| Crystal | Symmetry | System | Functional | Result |
|---|---|---|---|---|
| Pd<sub>2</sub>Se<sub>3</sub> | Cmcm, #63 | 2D form, 3 layers | HSE06+D3 | calculated band gap E<sub>g</sub> 1.2 eV |
| AlCTi<sub>3</sub> | R-3m, #166 | substitutional Br on the C site (BrC), 1 in 7 | PBEsol | substitutional energy 4.5 eV |